formula & symmetry & system & method & result & experiment \\
\hline
rhombohedral KO3Br & #160 & - & PBE & total (electronic + ionic) dielectric constant 7 & static permittivity 7.3 (298 K, at 2 MHz) \\
InGa3Se3S & P3m1 & -0.8% biaxial strain in the (0001) plane & PBE+D3(BJ) & calculated energy band gap 0.9 eV & - \\